Calculated properties

When Pd_C in hexagonal MoC (molybdenum monocarbide) (P-6m2, #187) is calculated with PBEsol on r2SCAN geometries (remark: not checked against measurements), the solution energy (against bulk Pd and diamond) is 6.92 eV.
When a Ga atom (with a share of the trapped electrons; neighbours O at 1.88, 1.91 and 1.93 Å; nearest metal In at 2.63 Å; 2.63 Å from the defect) at interstitial H (charge -1; as a hydroxyl; nearest metals Ga at 2.5 Å, Ga at 2.5 Å, Ga at 2.6 Å, Ga at 2.6 Å and Ga at 2.9 Å) in amorphous indium gallium oxide with an atomic In:Ga ratio of 1:5 is calculated with LAK on r2SCAN geometries (remark: such values missed their lab check; a learned potential made the glass; metals trap two of the electrons, and in HSE06 such forms are almost never as stable as charge +1; includes a lasting rearrangement of the glass), the quadrupole coupling C_Q of ⁷¹Ga is -31.6 MHz and the field-gradient asymmetry η is 0.29.
When the etch step *La + *OH + HF(g) → *La-F + H2O(g) (HF turning OH into H2O) on hydroxylated hexagonal La2O3(0001), with 10.0 OH per nm² (periodic slab with a lateral area of 1.20 nm²) is calculated with HSE06-D3(BJ)//r2SCAN+rVV10 (remark: not checked against measurements; a higher saddle may lie on the way; the saddle covers only a later part of the step; the saddle covers only part of the step; the surface has many forms, and lower ones may exist; the surface is metastable, as it has a lower form), the reverse barrier (from the adsorbed products) is 0.07 eV.
We ran HSE06 on r2SCAN geometries on a Ga atom (bonded to 5 O at 1.89 to 2.02 Å) in amorphous InGaZnO_x (In/Ga/Zn molar ratio 1/4/1) (quenched structure 3, no defects) (remark: such values missed their lab check; a learned potential made the glass) and found that its quadrupole coupling C_Q of ⁷¹Ga is -12.7 MHz.
When a surface O atom (bonded to Ir, and to Si of the adsorbate; 0.8 Å above the adsorbate-free surface's top heavy atom) beside intact adsorbed SiCl2 on Ir(111) with a quarter monolayer of O adsorbed at fcc hollows in a (2×2) pattern (θ = 0.98 nm⁻²) is calculated with PBEsol ΔSCF on r2SCAN+rVV10 geometries (remark: its lab check passed, but had no case like this; a bond of the surface opens), the core-level O 1s binding energy (from the Fermi level, calibrated to one measured line) is 529.39 eV.
We ran r2SCAN ΔSCF on r2SCAN+rVV10 geometries on a Ti atom (bonded to 4 O, and to Si of the surface) of intact adsorbed Ti(OiPr)4 on bare NiSi(010), in the setting Pnma, whose b is the shortest axis (coverage 0.44 per nm²) (remark: its lab check passed, but had no case like this; the thin slab distorts; the surface is metastable, as it has a lower form; partly dissociated, with a bond stretched by over 18%; its calibration, in a metal, may not carry over; less sure for a transition metal in a compound) and found that its core-level Ti 2p3/2 binding energy (from the Fermi level, calibrated to one measured line) is 455.76 eV.
We ran r2SCAN on Fe_i in β-gallium oxide (C2/m, #12) (charge state +3, 5 unpaired electrons) and found that its on-site force constant of Fe (softest direction) is 16.3 eV/Å², its on-site force constant of Fe (intermediate direction) is 19.6 eV/Å² and its on-site force constant of Fe (stiffest direction) is 24.8 eV/Å².
When the band of the antisymmetric deformation of CH3 bonded to O (2 modes per cell) at the reacting site before the step OMe* + H* → MeOH (earlier: MeOH dissociates at a bond to H) on bare (110)-oriented Mo (lateral cell size 1.1 nm²) is calculated with r2SCAN+rVV10 (remark: such values missed their lab check in r2SCAN+rVV10), the harmonic wavenumber (intensity-weighted mean) is 1467 cm-1 and the harmonic wavenumber with D in place of H is 1059 cm-1.
We ran r2SCAN+rVV10//rev-vdW-DF2 on the reaction HCHO* → HCO* + H* on Ru(0001) precovered with 5.9 C2H5 per nm² (1.02 nm² cell) (remark: the same calculation in rev-vdW-DF2 missed its lab check on clean surfaces' barriers) and found that its activation barrier from the adsorbed reactant is 0.15 eV and its energy of the transition state less that on the clean surface, both relative to the gas is 0.73 eV.
We ran HSE06 on a Si_Ge-H_i pair in diamond-cubic germanium (Fd-3m, #227) (lowest-energy structure taken separately for each charge) and found that its lowest principal value of the elastic dipole (positive if it expands the crystal) (charge -1, Fermi level at the valence band top) is -0.7 eV, its middle principal value of the elastic dipole (positive if it expands the crystal) (charge -1, Fermi level at the valence band top) is 0.5 eV and its highest principal value of the elastic dipole (positive if it expands the crystal) (charge -1, Fermi level at the valence band top) is 0.5 eV.
When CF2C(O)CHC(CF)O* on Al/Cu-terminated θ-CuAl2(101) is calculated with RPBE//rev-vdW-DF2 (remark: the same calculation in rev-vdW-DF2 missed its lab check), the formation energy (against H2O(g), CH4(g), HF(g) and H2(g)) is 10.73 eV.
We ran CCSD(T)//ωB97X-D3(BJ) on the gas-phase dissociative electron attachment e⁻ + Al(CH2Ph)Cl2 → AlCl2 + CH2Ph⁻ (remark: not checked against measurements) and found that its thermochemical threshold energy at 0 K is 2.16 eV.
When C on O's site in wurtzite ZnO (P63mc) (net spin 1 μB at charge +3 and 0 μB at charge +2, in a metastable form at charge +3) is calculated with r2SCAN + one-dimensional multiphonon theory with HSE06 coupling (remark: one charge is never the lowest (negative U); the repulsion is overstated; such values missed their lab check badly, and real capture can be far faster), the direct multiphonon capture cross-section at 300 K (hole capture at charge +2) is 1.6e-23 cm².
We ran r2SCAN on an In atom (bonded to 6 O at 2.08 to 2.32 Å) in amorphous indium zinc oxide with an atomic In:Zn ratio of 2:1 (quenched structure 8, no defects) (remark: such values missed their lab check, which had only other elements; a learned potential made the glass) and found that its quadrupole coupling C_Q of ¹¹⁵In is -86 MHz and its field-gradient asymmetry η is 0.61.
When an ordered monolayer of the sulfonic acid C6H6O3S (R-SO3H → RSO3* + H*, R = phenyl, H* on a surface anion) on bare α-Al2O3(1-102) (2.74 molecules per nm², 2 per cell) is calculated with rev-vdW-DF2 (remark: not checked against measurements), the reaction energy per molecule (from the uncoated surface and the gas, negative if favourable) is -3.64 eV and the reaction energy per area (from the uncoated surface and the gas, negative if favourable) is -10.0 eV/nm².
When a surface Ti atom (bonded to 8 Si, and to Br of the adsorbate; 0.1 Å above the adsorbate-free surface's top heavy atom; one of 2 alike) beside reacted SiBr4 (split into Br2Si (on Si and Ti) and 2 × Br (on Ti)) on clean (001)-oriented C54 TiSi2 surface (θ = 0.64 nm⁻²) is calculated with RPBE ΔSCF on r2SCAN+rVV10 geometries (remark: its lab check passed, but had no case like this; the thin slab distorts; the surface is metastable, as it has a lower form; other products may be lower), the core-level Ti 2p3/2 binding-energy shift (relative to the substrate's own line) is 0.72 eV.
When the protolytic elimination of HBr from Ti(CH3O)3Br + CH3OH to form Ti(CH3O)4 in the gas phase is calculated with collision-limit rate theory on ωB97M-V//ωB97X-D3(BJ) (remark: this method missed its lab check on rates; no saddle was found, and the real rate may be far lower; a second search found a slower path, over a saddle), the log10 of an upper bound on the reaction probability per collision (100 °C, high-pressure limit) is -5.5, the log10 of an upper bound on the reaction probability per collision (200 °C, high-pressure limit) is -4.5, the log10 of an upper bound on the reaction probability per collision (300 °C, high-pressure limit) is -3.9 and the log10 of an upper bound on the reaction probability per collision (400 °C, high-pressure limit) is -3.5.
When heavily P-doped γ-InSe (R3m), [P] = 5.3×10²⁰ cm⁻³ (3.12% of Se sites) (bulk, supercell with neutral dopants, site next to 3 In in the lower (−z) half-layer, fixed undoped r2SCAN+rVV10 lattice, Wyckoff site symmetry 3m, spin-orbit coupling omitted) is calculated with LAK on r2SCAN+rVV10 geometries (remark: not checked against measurements; another form is close in energy, and other methods may prefer it), the band velocity relative to the undoped band's (corrected for the array's band folding, at the Fermi surface) is 0.98, the spectral weight kept by the unfolded band (at the Fermi surface) is 71 %, the share of the band on P (at the Fermi surface) is 15 % and the share of the band on the replaced atom before doping (at the Fermi surface) is 2.2 %.
When a Zn atom (bonded to 5 O; 3.84 Å from the defect) at an O vacancy (charge 0; the missing O was bonded to 1 Ga and 3 Zn; nearest metals Zn at 1.4 Å, Ga at 1.7 Å, Zn at 1.9 Å, Zn at 2.4 Å and Zn at 3.4 Å) in amorphous Ga-Zn oxide (Ga:Zn = 1:2) is calculated with LAK on r2SCAN geometries (remark: such values missed their lab check; a learned potential made the glass), the quadrupole coupling C_Q of ⁶⁷Zn is -24.0 MHz.
We ran rev-vdW-DF2 on the reaction Hf(CH3O)(MeCp)2(NH2)* + H* → Hf(MeCp)2(NH2)* + CH3OH* on Hf/N-terminated HfN(100) (remark: the barrier may be too low, as DFT didn't follow the whole path; the barrier may be far too high, as the path may not begin at the reactant's lowest pose) and found that its Hf-O distance in the transition state (breaking bond) is 2.65 Å, its O-H distance in the transition state (forming bond) is 1.13 Å, its magnitude of the transition state's imaginary frequency (rigid slab) is 378 cm-1, its net Bader charge on the adsorbate in the transition state is -0.47 e and its zero-point correction to the forward barrier is 0.03 eV.
We ran r2SCAN on HSE06 geometries on Be on Si's site next to interstitial F in 4H-SiC (P63mc) (4H polytype, charge 0, spin 1/2, on the hexagonal site of Si, about Cs symmetry, nucleus: C with 3 Si at 1.84 to 1.85 Å, with the most spin) (remark: in a test radical the isotropic part was over 25% off the all-electron value) and found that its isotropic ¹³C hyperfine coupling a is 123 MHz and its axial ¹³C hyperfine coupling b (A∥ = a + 2b) is 62.1 MHz.
When the etch step (*O)3Si(OH) + HF(g) + NH3(g) → (*O)2SiF(OH) + *OH + NH3(g) (HF breaking the Si-O back bond, with NH3 as the proton's relay) on trimethylsilylated amorphous SiO2 (2.1 OSi(CH3)3 nm⁻², 2.1 OH nm⁻²) (Si site with initial Si-O bond lengths of 1.60, 1.61, 1.62 and 1.65 Å, cleavage of the 1.61 Å bond, 1.45 nm² surface cell) is calculated with r2SCAN+rVV10 (remark: one patch of a glass that a learned potential made; one site of one small amorphous model), the zero-point correction to the transition-state energy (relative to the separated reactants) is 0.18 eV and the zero-point correction to the reaction energy (from the separated reactants to the separated products) is 0.12 eV.
When an In atom (bonded to 6 O; 3.38 Å from the defect) at interstitial H (charge -1; as a hydroxyl; nearest metals In at 2.6 Å, Zn at 2.8 Å, In at 2.8 Å, In at 2.9 Å and In at 3.0 Å) in amorphous InGaZnO_x (In/Ga/Zn molar ratio 3/1/1) is calculated with HSE06 on r2SCAN geometries (remark: such values missed their lab check, which had only other elements; a learned potential made the glass; it may ionize in a larger cell; metals trap two of the electrons, and in HSE06 such forms are almost never as stable as charge +1; includes a lasting rearrangement of the glass), the quadrupole coupling C_Q of ¹¹⁵In is -216 MHz.
We ran HSE06 on a C_Si-C_Si pair in beta-silicon nitride (P63/m, #176) (lowest-energy structure taken separately for each charge) (remark: the pair may not be bound; the supercell may bias an open shell's anisotropy; not checked against measurements) and found that its transition level above the valence band top at a hydrostatic volume change of -1.5% (+1/0) is 1.470 eV, its transition level above the valence band top at a hydrostatic volume change of +1.5% (+1/0) is 1.209 eV, its transition level above the valence band top at -2% biaxial strain in the (001) plane (+1/0) is 1.333 eV, its transition level above the valence band top at +2% biaxial strain in the (001) plane (+1/0) is 1.316 eV, its transition level above the valence band top at -1% strain under uniaxial stress along [100] in the most favourable orientation (+1/0) is 1.387 eV and its transition level above the valence band top at +1% strain under uniaxial stress along [100] in the most favourable orientation (+1/0) is 1.406 eV.
When a shorted capacitor of polar (Pca21) Hf0.5Zr0.5O2 (001) between O-ended RuO2(100) electrodes (8 cation planes thick, ordered alloy, rutile RuO2 strained to fit the film, abrupt single-domain model, polarization counted from cubic fluorite, with 1/2 O added for each outermost cation at its top interface, polarized away from the top interface, at the interface that the polarization points away from) is calculated with r2SCAN+rVV10 (remark: not checked against measurements; the film became distorted at an interface; the film reconstructed here), the areal density of contacts from the film's Hf to the electrode's Ru is 7.6 per nm², the shortest length of contacts from the film's Hf to the electrode's Ru is 3.08 Å, the mean length of contacts from the film's Hf to the electrode's Ru is 3.58 Å, the areal density of contacts from the film's Zr to the electrode's Ru is 7.6 per nm², the shortest length of contacts from the film's Zr to the electrode's Ru is 3.21 Å and the mean length of contacts from the film's Zr to the electrode's Ru is 3.49 Å.
We ran transition-state theory with Eckart tunneling on r2SCAN-D4//ωB97X-D3(BJ) on the protolytic elimination of HBr from SiH2Br2 + H2 to form SiH3Br in the gas phase (remark: the same calculation in ωB97M-V missed its lab check on rates) and found that its log10 of the rate constant in cm³ molecule⁻¹ s⁻¹ (100 °C, high-pressure limit) is -38.9, its log10 of the rate constant in cm³ molecule⁻¹ s⁻¹ (200 °C, high-pressure limit) is -33.1, its log10 of the rate constant in cm³ molecule⁻¹ s⁻¹ (300 °C, high-pressure limit) is -29.4 and its log10 of the rate constant in cm³ molecule⁻¹ s⁻¹ (400 °C, high-pressure limit) is -26.7.
We ran r2SCAN+rVV10 on a free-standing HfO2 slab (parent phase: monoclinic P21/c, orientation: (-111), cation layers: 6) (bare termination, 44 Å² cell containing 1 La in place of Hf and 1 F in place of O, at the outermost cation layer) (remark: not checked against measurements) and found that its mean change on doping in the bond vectors of cation layer 1 (counted from the face near the dopants) is 0.30 Å, its mean change on doping in the bond vectors of cation layer 2 (counted from the face near the dopants) is 0.07 Å, its mean change on doping in the bond vectors of cation layer 3 (counted from the face near the dopants) is 0.02 Å, its mean change on doping in the bond vectors of cation layer 4 (counted from the face near the dopants) is 0.01 Å, its mean change on doping in the bond vectors of cation layer 5 (counted from the face near the dopants) is 0.01 Å and its mean change on doping in the bond vectors of cation layer 6 (counted from the face near the dopants) is 0.01 Å.
When a Ga_Al-Ge_Al pair in wurtzite aluminum nitride (P63mc, #186) (q = -1) is calculated with r2SCAN, the Bader charge of N (one atom 5.6 Å from the defect's centre) is -2.41 e.
We ran HSE06 on r2SCAN geometries on an In atom (bonded to 6 O at 2.11 to 2.27 Å) (the higher in coupling of 2 such) in amorphous In-Zn oxide (In:Zn = 1:2) (defect-free, quenched sample 3) (remark: such values missed their lab check, which had only other elements; a learned potential made the glass) and found that its quadrupole coupling C_Q of ¹¹⁵In is 193 MHz.
When SiF4 on GaN(0001) terminated by a 3:1 mix of OH and H2O on the top Ga atoms (molecular adsorption, coverage 0.95 nm⁻²) is calculated with r2SCAN+rVV10 (remark: the slab has an unscreened polarization field; the surface is metastable, as it has a lower form; a bond of the surface opens), the shortest bond from adsorbate Si to surface O is 1.61 Å, the shortest hydrogen bond (O-H···F, from the surface's H to the acceptor) is 1.55 Å and the largest change in Si-F bond length on adsorption is 0.220 Å.
We ran DD-PBE0 on r2SCAN geometries on an Rh atom inserted into amorphous Hf2Si2O5N2 (average of the lowest-energy sites of the cells) (remark: not checked against measurements; a learned potential made the glass; charge or spin leaves the guest in some cells) and found that its transition level above valence band (+3/+2) is 1.79 eV.
When a Mg_Hf-Ta_Hf pair in ferroelectric orthorhombic hafnium oxide (lowest-energy structure taken separately for each charge) is calculated with r2SCAN (remark: not checked against measurements), the relaxation volume (charge -2, Fermi level at the valence band top) is 1.5 Å³ and the relaxation volume (charge -2, Fermi level at the conduction band bottom) is -2.1 Å³.